Calculated properties

A top Ga atom (originally bonded to 3 N and 2 Cl) carrying 1 NH2 (the surface has 1 Cl fewer) on GaN(0001), with three Cl for every four top Ga atoms (1.05 nm² cell) was studied in r2SCAN+rVV10 (remark: the polar slab has an unscreened field), where its Bader charge of the Ga atom equals 1.69 e, its total Bader charge of the ligands equals -0.47 e, its outward displacement of the Ga atom equals -0.04 Å, its length of the Ga atom's shortest bond to the surface equals 1.95 Å and its number of the Ga atom's remaining bonds to the surface equals 3.